Calculated properties

Formula; Symmetry; Case; Functional; Remark; Result
Cu₈Se(100) slab; I4/mmm, No. 139; 7.8 Å slab; r²SCAN; doubtful; DOS near E_F (about ±0.2 eV) 0.292 states/eV per atom
InGa₄As₃Sb₂; R3m, No. 160; -; r2SCAN-L; -; DOS near E_F (about ±0.2 eV) 0.024 states/eV per atom
VWMoRu(110) slab; F-43m, No. 216; 8.7 Å slab; r²SCAN; -; DOS near E_F (about ±0.2 eV) 0.844 states/eV per atom
La₃RhAl₃Sn₂(10-10) slab; P-62m, No. 189; 6.4 Å slab; HSE; -; DOS near E_F (about ±0.2 eV) 0.562 states/eV per atom
Nb2Co3Ag; Ama2; (010) surface, 4.1 Å film; r²SCAN; -; "DOS near E_F (about ±0.2 eV) 0.915 states/eV per atom; near-E_F spin polarization -34.42 %; largest on-site spin moment 2.009 μ_B"
PdAu₄Ag₄(001) slab; I4/mmm, No. 139; 8.0 Å slab; GGA-PBEsol; doubtful: the k-mesh, or the interpolation on it, may be too coarse; DOS near E_F (about ±0.2 eV) 0.313 states/eV per atom
LaPd₂Sn₂(010) slab; C2/m, No. 12; 3.4 Å slab; HSE; -; DOS near E_F (about ±0.2 eV) 0.691 states/eV per atom
CoAl(11-20) slab; P3m1, No. 156; 6.7 Å slab; HSE; -; "DOS near E_F (about ±0.2 eV) 0.225 states/eV per atom; near-E_F spin polarization 15.99 %; largest on-site spin moment 2.119 μ_B"
orthorhombic YPdAl(001) slab; -; 7.7 Å slab; r²SCAN; -; DOS near E_F (about ±0.2 eV) 0.743 states/eV per atom
WCrB(100) slab; Immm, No. 71; 9.1 Å slab; HSE; -; DOS near E_F (about ±0.2 eV) 0.357 states/eV per atom
ScVAu4; P4/mmm; (110) surface, 9.7 Å film; HSE; -; "DOS near E_F (about ±0.2 eV) 0.363 states/eV per atom; largest on-site spin moment 2.643 μ_B"
Ta₄In(100) slab; C2/m, No. 12; 6.8 Å slab; HSE; doubtful: the cells may differ in a second way, such as a distortion that only some of them made, so their differences needn't come from the stated change; DOS near E_F (about ±0.2 eV) 0.903 states/eV per atom
Sc₂ZrIn; -; thin (100)-oriented layer, thickness ≈ 13 Å, indexed as {110} in the underlying tetragonal cell, Ti substituted for the outermost Sc; HISS; -; DOS near E_F (about ±0.2 eV) 0.825 states/eV per atom
MgZr₂Pt(110) slab; P4mm, No. 99; 9.4 Å slab; GGA-PBEsol; -; DOS near E_F (about ±0.2 eV) 0.838 states/eV per atom
Ag₄Cu₃Al(11-20) slab; R3m, No. 160; 5.6 Å slab; GGA-PBEsol; doubtful: the k-mesh, or the interpolation on it, may be too coarse; DOS near E_F (about ±0.2 eV) 0.311 states/eV per atom
Nb2Pt3; Immm; (001) surface, 14.2 Å film; GGA-PBEsol; -; DOS near E_F (about ±0.2 eV) 1.089 states/eV per atom
V₂IrTe₆(110) slab; C2/m, No. 12; 7.7 Å slab; HSE; -; "DOS near E_F (about ±0.2 eV) 0.198 states/eV per atom; near-E_F spin polarization 35.74 %; largest on-site spin moment 2.302 μ_B"
TiRu2Ge; Fm-3m; -; GGA-PBEsol; doubtful; DOS near E_F (about ±0.2 eV) 0.045 states/eV per atom
NbMo₄; -; thin (010)-oriented layer, approximately 9 Å thick, {110} in cubic notation, with tungsten replacing the outermost molybdenum; r²SCAN; -; DOS near E_F (about ±0.2 eV) 0.730 states/eV per atom
WAgCu; -; thin (100)-oriented layer, ca. 11 Å thick, outermost silver exchanged for gold; r²SCAN; -; DOS near E_F (about ±0.2 eV) 0.584 states/eV per atom
IrRhZn₄Si₂; -; thin (11-20)-oriented layer, film thickness ~8 Å; HISS; -; DOS near E_F (about ±0.2 eV) 0.192 states/eV per atom
Mg2NiSi; P63/mmc; (11-20) surface, 8.2 Å film; HISS; -; DOS near E_F (about ±0.2 eV) 0.202 states/eV per atom
Zr₂TiVN₄(11-20) slab; R3m, No. 160; 7.7 Å slab; r2SCAN+D3(BJ)-ATM; -; DOS near E_F (about ±0.2 eV) 0.507 states/eV per atom
La3Au2Si4; C2/m; (110) surface, 7.9 Å film; r²SCAN; -; DOS near E_F (about ±0.2 eV) 0.329 states/eV per atom